amorphous InGaZnO4 (a-InGaZnO4), Ga atom (neighbours O at 1.82, 1.83, 1.98, 1.98 and 2.15 Å; nearest metal In at 3.03 Å; 2.52 Å from the defect) at interstitial H (charge +1; as a hydroxyl; nearest metals Ga at 2.5 Å, In at 2.7 Å, In at 2.8 Å, Ga at 3.1 Å and In at 3.1 Å) by HSE06 ΔSCF on r2SCAN geometries (remark: not checked against measurements; a learned potential made the glass; without the cell's charged background, about 0.2 eV higher per unit of positive charge) => ΔBE(Ga 2p) relative to the Ga mean in the defect-free film 0.24 eV